Computed values

Formula & Space group & Case & Functional & Remark & Result \\
\hline
gas-phase ion-pair dissociation e⁻ + SnCl2(C2H4) → SnCl(C2H4)⁺ + Cl⁻ + e⁻ & - & - & ωB97M-V//ωB97X-D3(BJ) & not checked against measurements & minimum energy thermochemically required for the reaction at 0 K 6.93 eV \\
AlN & P63mc & I1 stacking fault on (0001), under 2% tensile biaxial strain in the plane & PBEsol on r2SCAN geometries & - & fault-induced potential step ΔV (electron potential energy), crossing towards the cation face -0.347 eV \\
protolysis reaction TaCl5(g) + HN(CH3)2(g) → Ta(N(CH3)2)Cl4(g) + HCl(g) & - & - & ωB97M-V//ωB97X-D3(BJ) & this method missed its lab check on transition metals' reaction enthalpies & heat of reaction ΔH at 298 K 1.6 kJ/mol; ΔG_rxn (100 °C, 1 bar) 4.6 kJ/mol; ΔG_rxn (200 °C, 1 bar) 5.5 kJ/mol; ΔG_rxn (300 °C, 1 bar) 6.3 kJ/mol; ΔG_rxn (400 °C, 1 bar) 7.0 kJ/mol \\
the gas-phase dissociative ionization e⁻ + TeO3 → TeO2 + O⁺ + 2 e⁻ & - & - & PBE0-D3(BJ)//ωB97X-D3(BJ) & not checked against measurements & minimum energy thermochemically required for the reaction at 0 K 15.59 eV \\
wurtzite BeO with Mg on 8.33% of the cation sites & - & stress-free, one quasi-random Be44Mg4O48 cell & r²SCAN & not checked against measurements & c-axis longitudinal speed of sound under open-circuit conditions 11.80 km s⁻¹ \\
vapor-phase ligand metathesis of HfI4 with Al(CH3)3 giving Hf(CH3)I3 and Al(CH3)2I & - & - & ωB97X-D3(BJ) & - & distance between the Hf and I atoms of the reacting bond in the first reactant 2.64 angstrom; Mayer bond index for the Hf-I bond that reacts in the first reactant 1.26; atomic charge of Hf in the first reactant from Hirshfeld population analysis 0.39 e; d(Al–C) of the reacting bond in the second reactant 1.96 angstrom; second-reactant Mayer bond order for the Al–C bond that undergoes reaction 1.05; Hirshfeld charge on Al in the second reactant 0.59 e \\
θ-copper dialuminide & - & substitutional Ge on the Al site & r²SCAN & not checked against measurements & lowest eigenvalue of the elastic dipole tensor (positive for lattice expansion) 0.1 eV; second-largest principal component of the elastic dipole tensor (positive if the defect expands the lattice) 0.1 eV; highest principal component of the elastic dipole tensor, P_max (positive for expansion of the host) 2.8 eV \\
adsorbed SiO on the Si-terminated (011) facet of IrSi (axes chosen so that b < a < c) & - & - & r2SCAN+rVV10//rev-vdW-DF2 & the same calculation in rev-vdW-DF2 missed its lab check on binding energies & G_ads (harmonic), 10 Pa, 200 °C -2.40 eV; G_ads (harmonic), 10 Pa, 300 °C -2.15 eV; G_ads (harmonic), 10 Pa, 400 °C -1.90 eV \\
one Re atom on an ideal, vacancy-free InSe ML membrane (freestanding) & - & - & r2SCAN+rVV10 & this method missed its lab check; may not be converged; a second code binds it more weakly & relative energy of the permeation transition state (reference: isolated atom) -0.48 eV \\
hydroxylated m-ZrO2(-111) with 4.5 bridging OH/nm² & - & reaction SiMe2(NMe2)2 → SiMe2(NMe2)* + NMe2* (SiMe2(NMe2)2 = bis(dimethylamino)dimethylsilane), 1.33 nm² surface unit cell, gas-phase pressure of 10 Pa & transition-state theory on optB88-vdW//r2SCAN+rVV10 & r2SCAN+rVV10 missed its lab check on sticking probabilities; a lower path may exist; includes a rearrangement of the surface; with estimated vibrations & log10 of the first-order rate constant for reaction of the adsorbed species, in s⁻¹, at 250 °C -2.9 \\
antipolar orthorhombic (Pbca) Hf0.5Zr0.5O2 with B on 12.5% of the cation sites and compensating vacancies on 3.12% of the O sites & - & stress-free, one quasi-random Hf14Zr14B4O62 cell & HSE06 on r2SCAN+rVV10 geometries & not checked against measurements & calculated band-gap energy (counting any defect levels) 5.23 eV \\
a-HfO2 (6.7 OH/nm²) & - & reaction O-[C5H13O2Si]* + MoO2Cl2 → O-MoOCl2(O[C5H13O2Si])* at a full inhibitor layer of trimethoxy(propyl)silane (bound by Si(nPr)(OMe)3 + H* → SiC5H13O2* + CH4O; 2.5 per nm²), 1.19 nm² supercell & rev-vdW-DF2//r2SCAN+rVV10 & not checked against measurements; one patch of a glass that a learned potential made & reaction energy from the separated reactants to the adsorbed products -0.10 eV \\
Ta2N (tantalum heminitride) & P-31m & Al interstitial defect & RPBE on r2SCAN geometries & not checked against measurements; it pushes an atom of N off its site & impurity formation energy of Al with μ_Al = E_bulk(Al) 6.06 eV \\
gaseous TiCl3(OEt) & - & name: trichloro(ethoxo)titanium & ωB97M-V//ωB97X-D3(BJ) & - & weight of Cl-centered 3p orbitals in the vertical-ionization hole orbital 49 %; weight of O-centered 2p orbitals in the vertical-ionization hole orbital 35 %; weight of H-centered 1s orbitals in the vertical-ionization hole orbital 10 %; weight of C-centered 2p orbitals in the vertical-ionization hole orbital 6 %; √⟨r²⟩ of the orbital emptied upon vertical ionization 2.3 angstrom \\
oxygen-deficient tetragonal HfO2 (P42/nmc), 3.12% of O sites vacant with no charge compensation & - & Hf32O62 supercell in its lowest-energy orientation, clamped to the +2% biaxially strained (111) plane of the polar phase & r²SCAN & not checked against measurements; the tetragonal cell is distorted, and is tetragonal only on average & smallest of the three pseudocubic lattice parameters 5.078 angstrom; intermediate pseudocubic lattice parameter 5.089 angstrom; longest edge of the pseudocubic cell 5.234 angstrom \\
one Li atom on unsupported monolayer 1H-MoS2 with a 21.8° tilt boundary of pentagon-heptagon pairs, S-S bonded & - & at the site where it adsorbs & r2SCAN+rVV10 & - & q_Bader(Li) 0.91 e; minimum Li–S distance 2.39 angstrom; minimum Li–Mo distance 3.07 angstrom \\